Simulation summary

Task: estimate the r2SCAN+rVV10 result for 121Sb Mössbauer spectroscopy of monoclinic Ba7Sb4O (C2/m).
Answer: mean isomer shift δ with respect to InSb 1.16 mm/s

Q: What does r2SCAN+rVV10 give for 121Sb Mössbauer spectroscopy of tetragonal Sr2La4Sb3N2 (I4/mmm)?
A: The mean isomer shift δ with respect to InSb is 1.49 mm/s.